DFT results

MoS2: monolayer MoS2 with 1 Mo and 2 S removed, structure 6a38ce; PBEsol; energy from the start: -0.26 eV
SiC: 4H-SiC with 1 C and 2 N added, structure 66b60d; PBEsol; energy from the start: -0.29 eV
Si: silicon with 1 Cu and 1 Li added, in charge state +1, structure 77b141; PBEsol; energy from the start: -2.47 eV
Al2O3: α-Al2O3 with 1 C and 1 H added, and 1 Al and 2 O removed, in charge state +2, structure 59e8b5; PBEsol; energy from the start: -0.52 eV
HfO2: the (−111) surface of monoclinic HfO2 with 1 O and 4 H added, structure e0470d; PBEsol; energy from the start: -2.60 eV
InP: InP with 1 Si and 2 H added, and 2 In removed, structure 712825; PBEsol; energy from the start: 0.48 eV
SiO2: α-quartz with 3 C and 1 H added, and 3 Si removed, in charge state +1, structure c84de7; PBEsol; energy from the start: -9.79 eV
ZrO2: monoclinic ZrO2 with 1 N, 1 Ti and 1 H added, and 1 Zr removed, in charge state −2, structure 09acce; PBEsol; energy from the start: -2.41 eV
TiN: the TiN(001) surface with 2 Al added and 1 N removed, structure 3495b5; PBEsol; energy from the start: -0.04 eV
AlN: AlN with 1 C and 2 O added, and 2 N removed, in charge state −2, structure 4df0c4; r2SCAN; energy from the start: -1.96 eV
MgO: MgO with 1 C, 1 O and 3 H added, and 1 Mg removed, in charge state +1, structure ccb81b; PBEsol; energy from the start: -0.02 eV